Computed values

KPtO6I (P312), point defect F_O, 1 out of 18 | r2SCAN+D3(BJ)-ATM | net magnetic moment of the simulation cell (spin only): 1 Bohr magnetons | highest spin moment of any atom: 0.215 Bohr magnetons
Sr2HFCl2 (P-4m2), neutral point defect V_Sr, supercell of 24 atoms | DFT (r2SCAN) | net magnetic moment of the simulation cell (spin only): 2 Bohr magnetons | highest spin moment of any atom: 0.806 Bohr magnetons
LT-TiPtGe, point defect Rh_Ti, 1 out of 8 | DFT (PBEsol) (remark: doubtful: the moment doesn't fit the electron count, so bands are partly filled on this k-mesh) | net magnetic moment of the simulation cell (spin only): 0.558 Bohr magnetons | highest spin moment of any atom: 0.215 Bohr magnetons
ZnMnSiO5 (P-1), neutral point defect Mn_Zn, supercell of 32 atoms | DFT (PBEsol) (remark: not the ground state) | net magnetic moment of the simulation cell (spin only): 17 Bohr magnetons | highest spin moment of any atom: 3.979 Bohr magnetons
Ba4PtO6 (R-3c), neutral point defect Ba_i, supercell of 44 atoms | DFT (LDA) | net magnetic moment of the simulation cell (spin only): 2 Bohr magnetons | highest spin moment of any atom: 0.475 Bohr magnetons
α-silver aluminum oxide, point defect Cr_Ag, 14.3% Cr substitution | DFT (r2SCAN) | net magnetic moment of the simulation cell (spin only): 5 Bohr magnetons
KNa2ScI6 (R3), neutral point defect V_I (site 1 of 2), supercell of 30 atoms | r2SCAN+D3(BJ) | net magnetic moment of the simulation cell (spin only): 1 Bohr magnetons | highest spin moment of any atom: 0.407 Bohr magnetons
In5Ga3Se4S4 (P3m1), neutral point defect V_Ga (site 2 of 3), supercell of 48 atoms | r2SCAN+D3(BJ) (remark: doubtful: the moment doesn't fit the electron count, so bands are partly filled on this k-mesh) | net magnetic moment of the simulation cell (spin only): 0.877 Bohr magnetons | highest spin moment of any atom: 0.083 Bohr magnetons
In3GaAl3P7 (Cm), neutral point defect V_P (site 1 of 7), supercell of 42 atoms | r2SCAN+D3(BJ) (remark: doubtful) | net magnetic moment of the simulation cell (spin only): 1 Bohr magnetons
AcFI2, point defect Te_I in a sheet, 1 out of 18 | DFT (PBEsol) | net magnetic moment of the simulation cell (spin only): 1 Bohr magnetons | highest spin moment of any atom: 0.621 Bohr magnetons
alpha-arsenic(III) telluride (C2/m), point defect Cr_Te (site 3 of 3), 1 out of 18 | r2SCAN+D3(BJ) (remark: doubtful: the moment doesn't fit the electron count, so bands are partly filled on this k-mesh) | net magnetic moment of the simulation cell (spin only): 3 Bohr magnetons | highest spin moment of any atom: 3.414 Bohr magnetons
M'-gadolinium orthotantalate, point defect Cd_Gd, 1 out of 4 | DFT (r2SCAN) | net magnetic moment of the simulation cell (spin only): 22 Bohr magnetons | highest spin moment of any atom: 6.926 Bohr magnetons
Ba2CuBiO6 (I4/mmm), point defect Cd_Cu, 1 out of 4 | MS-PBEl (remark: doubtful) | net magnetic moment of the simulation cell (spin only): 0.001 Bohr magnetons | highest spin moment of any atom: 0.001 Bohr magnetons
natisite-type Na2TiGeO5, neutral point defect H_i, supercell of 36 atoms | vdW-DF | net magnetic moment of the simulation cell (spin only): 1 Bohr magnetons | highest spin moment of any atom: 0.773 Bohr magnetons
MgCd2S2Se (Imm2), point defect Sb_Se, 1 out of 5 | DFT (r2SCAN) | net magnetic moment of the simulation cell (spin only): 1 Bohr magnetons | highest spin moment of any atom: 0.312 Bohr magnetons
Hf2Sn2S3Se5 (P3m1), point defect Br_Se (site 3 of 5), 1 out of 15 | r2SCAN+D3(BJ) (remark: doubtful: the moment doesn't fit the electron count, so bands are partly filled on this k-mesh) | net magnetic moment of the simulation cell (spin only): 0.556 Bohr magnetons | highest spin moment of any atom: 0.084 Bohr magnetons
Cr9Li2Si16 (C2), dopant pair: middle | DFT (PBEsol) (remark: doubtful: the moment doesn't fit the electron count, so bands are partly filled on this k-mesh) | net magnetic moment of the simulation cell (spin only): 2.911 Bohr magnetons | highest spin moment of any atom: 0.374 Bohr magnetons
anti-bixbyite trimagnesium dinitride, point defect Cr_Mg, 1 out of 24 | DFT (PBEsol) | net magnetic moment of the simulation cell (spin only): 3.926 Bohr magnetons | highest spin moment of any atom: 2.692 Bohr magnetons
AgInSeO5 (C2/c), neutral point defect V_Se, supercell of 32 atoms | DFT (PBEsol) (remark: doubtful: the moment doesn't fit the electron count, so bands are partly filled on this k-mesh) | net magnetic moment of the simulation cell (spin only): 0.938 Bohr magnetons | highest spin moment of any atom: 0.232 Bohr magnetons
Sr3TiRuO7 (I4mm), neutral point defect V_Sr (site 1 of 3), supercell of 48 atoms | HSEsol | net magnetic moment of the simulation cell (spin only): 10 Bohr magnetons | highest spin moment of any atom: 1.616 Bohr magnetons
Cd3Zn3Se5Te (P3m1), point defect Au_Zn (site 2 of 3), 1 out of 12 | optB88-vdW (remark: doubtful) | net magnetic moment of the simulation cell (spin only): 0.246 Bohr magnetons | highest spin moment of any atom: 0.058 Bohr magnetons
AgVO3 (silver vanadium trioxide) (P1), point defect Hg_Ag (site 2 of 4), 1 out of 8 | r2SCAN+D3(BJ)-ATM | net magnetic moment of the simulation cell (spin only): 1 Bohr magnetons | highest spin moment of any atom: 0.210 Bohr magnetons
Ir3Co11 (P-6m2), point defect Au_Co (site 5 of 6), 2.27% Au substitution | DFT (PBEsol) (remark: doubtful: differences from other cells or methods may come from unequal k-meshes, smearings or other settings) | net magnetic moment of the simulation cell (spin only): 70.14 Bohr magnetons
triclinic CaGe2O5, point defect Ga_Ge (site 1 of 3), 1 out of 8 | Hartree-Fock | net magnetic moment of the simulation cell (spin only): 1 Bohr magnetons | highest spin moment of any atom: 0.511 Bohr magnetons